Simulation summary

ordered RbZnAs$_{0.5}$P$_{0.5}$ (P$\bar{3}$m1), (2+2) SL
functional: PBEsol
m$_e$*: 0.07 m_e

CuLiSrO$_2$ (P$\bar{4}$m2), (2+2) SL
functional: rSCAN
m$_e$*: 0.52 m_e

ordered Cs$_{0.5}$K$_{0.5}$NbN$_2$ (F$\bar{4}$3m)
functional: r2SCAN
m$_e$*: 0.36 m_e

CsNaZn2As2 (P4mm)
functional: r2SCAN
m$_e$*: 0.11 m_e

ordered Cs$_{0.5}$K$_{0.5}$AuCl$_4$ (P$\bar{1}$), (2+2) SL
functional: PBEsol
remark: doubtful
m$_e$*: 5.53 m_e

MgSr$_3$Se$_4$ (P4/mmm)
functional: SCAN+rVV10
remark: doubtful: the result may have an error that comes from the set-up or the analysis
m$_e$*: 0.30 m_e

AuCsSe (Cmcm)
functional: PBEsol
m$_e$*: 0.35 m_e

Ga$_2$MgSe$_4$ (P$\bar{4}$2m)
functional: WC
m$_e$*: 0.14 m_e